Simulation summary

r2SCAN+rVV10 run on Ru (0001), bare, reaction CoCp2 → C10H9Co* + H* (by C-H scission; CoCp2 = bis(cyclopentadienyl)cobalt) at a full inhibitor layer of bis(dimethylamino)dimethylsilane (bound by SiMe2(NMe2)2 → SiC6H17N2* + ½ H2; 1.9 per nm²), less one molecule per cell,, cell footprint 1.57 nm² finished: Bader charge on the reacting Ru atom in the transition state = 0.06 e, Bader charge on the reacting C atom in the transition state = -0.28 e, Bader charge on the reacting H atom in the transition state = -0.02 e